Calculated properties

clean Mo(110) surface, reaction C2H5S* → C2H5* + S* at a full inhibitor layer of diethyl disulfide (bound by Et2S2 → 2 C2H5S*; 2.6 per nm²), lateral cell area: 1.54 nm² / r2SCAN+rVV10 (remark: this method missed its lab check on layers' densities and losses) / barrier height 0.51 eV